Computed values

1. ligand-exchange equilibrium [Hf(OH)4(H2O)2] + C2H5NO2 ⇌ [Hf(C2H5NO2)(OH)4(H2O)] + H2O in water, ligand, in any protonation state: glycinate: ωB97M-V/SMD//B3LYP-D4 with 12 explicit outer waters plus a DLPNO-CCSD(T) correction found without them (remark: not checked against measurements, and ωB97M-V/SMD's mean absolute error on binding constants is 1.8 log units) log Keq at 25 °C 1.5
2. ligand-exchange equilibrium [SnF3(OH)(H2O)2] + HF ⇌ [SnF4(H2O)2] + H2O in water: LC-ωPBE-D3(BJ)/SMD//B3LYP-D4 with no outer waters (remark: not checked against measurements, and ωB97M-V/SMD's mean absolute error on binding constants is 8.1 log units) log Keq at 25 °C 6.2
3. ligand exchange between [TaF2(OH)4]⁻ and HF yielding [TaOF3(OH)(H2O)]⁻ and H2O in aqueous solution: ωB97M-V/SMD//B3LYP-D4 with 12 explicit outer waters (remark: not checked against measurements, and ωB97M-V/SMD's mean absolute error on binding constants is 1.8 log units) log Keq at 25 °C 8.9, standard reaction free energy ΔG° at 25 °C -50.5 kJ/mol
4. ligand-exchange equilibrium [Zr(OH)4(H2O)2] + C6H8O7 ⇌ [Zr(C6H5O7)(OH)(H2O)4] + H2O in water, ligand, in any protonation state: citrate: ωB97M-V/C-PCM//B3LYP-D4 with no outer waters (remark: not checked against measurements, and ωB97M-V/SMD's mean absolute error on binding constants is 8.1 log units) log Keq at 25 °C 10.6
5. the aqueous equilibrium [WO4]²⁻ + C4H6O6 ⇌ [WO2(C4H3O6)(OH)(H2O)]²⁻, ligand, in any protonation state: L-tartrate: r2SCAN-D4/SMD//B3LYP-D4 with 12 explicit outer waters (remark: not checked against measurements, and ωB97M-V/SMD's mean absolute error on binding constants is 1.8 log units) log Keq at 25 °C 6.9
6. ligand-exchange equilibrium [WO2(OH)2(H2O)2] + C6H6O ⇌ [WO2(C6H5O)(OH)(H2O)2] + H2O in water, ligand, in any protonation state: phenolate: PBE0-D3(BJ)/SMD//B3LYP-D4 with 12 explicit outer waters (remark: not checked against measurements, and ωB97M-V/SMD's mean absolute error on binding constants is 1.8 log units) log Keq at 25 °C 1.2
7. ligand-exchange equilibrium [NbOF3(H2O)2] + HF ⇌ [NbF4(OH)(H2O)] + H2O in water: LC-ωPBE-D3(BJ)/SMD//B3LYP-D4 with no outer waters (remark: not checked against measurements, and ωB97M-V/SMD's mean absolute error on binding constants is 8.1 log units) log Keq at 25 °C 2.9
8. the aqueous equilibrium [Si(OH)4] + C3H4O4 ⇌ [Si(C3H3O4)(OH)3(H2O)], ligand, in any protonation state: malonate: r2SCAN-D4/SMD//B3LYP-D4 with 12 explicit outer waters (remark: not checked against measurements, and ωB97M-V/SMD's mean absolute error on binding constants is 1.8 log units) log Keq at 25 °C -7.1
9. the aqueous equilibrium [SiO2(OH)2]²⁻ + C2H5NO2 + H2O ⇌ [Si(C2H4NO2)(OH)5]²⁻, ligand, in any protonation state: glycinate: ωB97M-V/C-PCM//B3LYP-D4 with no outer waters (remark: not checked against measurements, and ωB97M-V/SMD's mean absolute error on binding constants is 8.1 log units) log Keq at 25 °C 5.5
10. reaction of [Hf(OH)6]²⁻ with C2H2O4 in water to give [Hf(C2O4)(OH)4]²⁻ plus 2 H2O, ligand, in any protonation state: oxalate: PBE0-D3(BJ)/SMD//B3LYP-D4 with no outer waters (remark: not checked against measurements, and ωB97M-V/SMD's mean absolute error on binding constants is 8.1 log units) log Keq at 25 °C 27.5
11. ligand-exchange equilibrium [WO2F(OH)(H2O)2] + HF ⇌ [WO2F2(H2O)2] + H2O in water: ωB97M-V/SMD//B3LYP-D4 with no outer waters (remark: not checked against measurements, and ωB97M-V/SMD's mean absolute error on binding constants is 8.1 log units) log Keq at 25 °C 5.4, standard reaction free energy ΔG° at 25 °C -30.8 kJ/mol
12. ligand-exchange equilibrium [Si(OH)4] + C2H5NO2 ⇌ [Si(C2H4NO2)(OH)3] + H2O in water, ligand, in any protonation state: acetohydroxamate: PBE0-D3(BJ)/SMD//B3LYP-D4 with 12 explicit outer waters (remark: not checked against measurements, and ωB97M-V/SMD's mean absolute error on binding constants is 1.8 log units) log Keq at 25 °C -3.0
13. ligand exchange between [SiF4(OH)(H2O)]⁻ and HF yielding [SiF5(H2O)]⁻ and H2O in aqueous solution: PBE0-D3(BJ)/SMD//B3LYP-D4 with 12 explicit outer waters (remark: not checked against measurements, and ωB97M-V/SMD's mean absolute error on binding constants is 1.8 log units) log Keq at 25 °C 5.8
14. reaction [TiOF(OH)3]²⁻ + HF ⇌ [TiOF2(OH)2]²⁻ + H2O in aqueous solution: PBE0-D3(BJ)/SMD//B3LYP-D4 with 12 explicit outer waters (remark: not checked against measurements, and ωB97M-V/SMD's mean absolute error on binding constants is 1.8 log units) log Keq at 25 °C 7.6
15. reaction [SiO2(OH)2]²⁻ + H4SiO4 ⇌ [SiO(H2SiO4)(OH)2]²⁻ + H2O in aqueous solution, ligand, in any protonation state: silicate: ωB97M-V/SMD//B3LYP-D4 with 12 explicit outer waters plus a DLPNO-CCSD(T) correction found without them (remark: not checked against measurements, and ωB97M-V/SMD's mean absolute error on binding constants is 1.8 log units) log Keq at 25 °C 2.9
16. reaction [MoO4]²⁻ + H4SiO4 ⇌ [MoO3(H2SiO4)]²⁻ + H2O in aqueous solution, ligand, in any protonation state: silicate: ωB97M-V/C-PCM//B3LYP-D4 with no outer waters (remark: not checked against measurements, and ωB97M-V/SMD's mean absolute error on binding constants is 8.1 log units) log Keq at 25 °C -2.0
17. the aqueous equilibrium [CrOF4(OH)]⁻ + HF ⇌ [CrOF5]⁻ + H2O: DLPNO-CCSD(T)/CBS//B3LYP-D4 plus ωB97M-V/SMD solvation with no outer waters (remark: not checked against measurements, and ωB97M-V/SMD's mean absolute error on binding constants is 8.1 log units; a large T1 diagnostic) log Keq at 25 °C -6.3
18. the aqueous equilibrium [WO2F(OH)2(H2O)]⁻ + HF ⇌ [WO2F2(OH)(H2O)]⁻ + H2O: ωB97M-V/SMD//B3LYP-D4 with no outer waters (remark: not checked against measurements, and ωB97M-V/SMD's mean absolute error on binding constants is 8.1 log units) log Keq at 25 °C 8.3, standard reaction free energy ΔG° at 25 °C -47.2 kJ/mol
19. aqueous equilibrium [MoO3(OH)]⁻ + HF ⇌ [MoO3F(H2O)]⁻: PBE0-D3(BJ)/SMD//B3LYP-D4 with no outer waters (remark: not checked against measurements, and ωB97M-V/SMD's mean absolute error on binding constants is 8.1 log units) log Keq at 25 °C 2.2
20. the aqueous equilibrium [AsO2(OH)2]⁻ + C2H4O2 ⇌ [AsO2(C2H3O2)(OH)]⁻ + H2O, ligand, in any protonation state: acetate: PBE0-D3(BJ)/SMD//B3LYP-D4 with 12 explicit outer waters (remark: not checked against measurements, and ωB97M-V/SMD's mean absolute error on binding constants is 1.8 log units; a species may have a lower form) log Keq at 25 °C -5.2
21. aqueous equilibrium [Zr(OH)2(H2O)6]²⁺ + NO3⁻ + H⁺ ⇌ [Zr(NO3)(OH)(H2O)5]²⁺ + 2 H2O, ligand, in any protonation state: nitrate: ωB97M-V/C-PCM//B3LYP-D4 with no outer waters and a literature proton hydration energy (remark: not checked against measurements, and ωB97M-V/SMD's mean absolute error on binding constants is 8.1 log units) log Keq at 25 °C -0.8
22. ligand-exchange equilibrium [RuF2(OH)2(H2O)2] + HF ⇌ [RuF3(OH)(H2O)2] + H2O in water: PBE0-D3(BJ)/SMD//B3LYP-D4 with 12 explicit outer waters (remark: not checked against measurements, and ωB97M-V/SMD's mean absolute error on binding constants is 1.8 log units) log Keq at 25 °C -1.1
23. ligand-exchange equilibrium [VO(OH)3] + H4SiO4 ⇌ [VO(H3SiO4)(OH)2] + H2O in water, ligand, in any protonation state: silicate: LC-ωPBE-D3(BJ)/SMD//B3LYP-D4 with no outer waters (remark: not checked against measurements, and ωB97M-V/SMD's mean absolute error on binding constants is 8.1 log units) log Keq at 25 °C 0.2
24. the aqueous equilibrium [SiO2(OH)2]²⁻ + C2H4O3 ⇌ [SiO(C2H2O3)(OH)2]²⁻ + H2O, ligand, in any protonation state: glycolate: LC-ωPBE-D3(BJ)/SMD//B3LYP-D4 with no outer waters (remark: not checked against measurements, and ωB97M-V/SMD's mean absolute error on binding constants is 8.1 log units) log Keq at 25 °C 15.4